Calculated properties

When tetragonal Cr1 Nb2 V1 (P4/mmm) (in the Nb₂VMo lattice) is calculated with MACE-MPA-0 (machine-learned potential), the Voigt–Reuss–Hill shear modulus is 22.40 GPa, the E_VRH is 63.48 GPa, the C11 is 238.6 GPa, the C12 is 73.18 GPa, the C13 is 77.20 GPa and the C33 is 219.4 GPa.
When monoclinic Cd7 S5 Se2 (C2/m) is calculated with mBEEF, the theoretical electronic band gap is 0.30 eV.
When IrCu3Al3 (R3m) is calculated with r2SCAN meta-GGA, the calculated density is 8.099 g/cc, the average nearest-neighbor distance is 2.534 Å, the lattice parameter a is 2.766 Å, the c-axis length is 43.05 Å and the average Ir-site bond length (12 nearest neighbors) is 2.677 Å.
We ran PET-OMat-S (machine-learned potential) on tetragonal Cr3 Re4 (I4/mmm) (remark: without LO-TO splitting) and found that its maximum zone-center phonon frequency (no LO-TO splitting) is 273 cm-1.
We ran DFT (PBEsol) on tetragonal Ca1 Sb2 Sc1 (I4/mmm) and found that its enthalpy of formation is -0.75 eV per atom.
We ran rev-vdW-DF2 on trigonal Pt1 S8 Sn2 Zr1 (P3m1) (+3% uniaxial deformation along [11̄00], cell otherwise fixed) and found that its theoretical electronic band gap is 0.51 eV.
We ran DFT (PBEsol) on tetragonal Mn1 Si1 Sr1 (P4/nmm) and found that its calculated density is 4.076 g/cc, its average nearest-neighbor distance is 2.616 Å, its lattice parameter a is 3.929 Å, its c-axis length is 9.007 Å and its average Si-site bond length (4 nearest neighbors) is 2.347 Å.
When tetragonal Hf4 N4 Nb1 (I4/m) is calculated with PBEsol+DMFT, the largest paramagnetic-state d-shell local moment at long times is 0.139 μB, the max. instantaneous d moment is 1.664 μB and the effective mass enhancement is 1.050.
When orthorhombic Hf1 Si4 W2 Zr1 (Pmmm) is calculated with r2SCAN meta-GGA, the enthalpy of formation is -0.10 eV per atom.
We ran r2SCAN meta-GGA on orthorhombic C1 V2 Zr1 (Cmcm) and found that its atomic volume is 12.9 Å³/atom.
When tetragonal Ag1 Al1 Co1 Ti1 (I4̄m2) is calculated with HSE12s (remark: doubtful: it relaxed to a cell whose proportions differ from the given one's by over 8%), the elastic-constant Debye temperature T_D is 296.2 K.
When tetragonal Ta1 V8 (I4/mmm) ((001)-plane biaxial strain: -0.75%) is calculated with r2SCAN meta-GGA, the (001) out-of-plane strain is 0.782 %.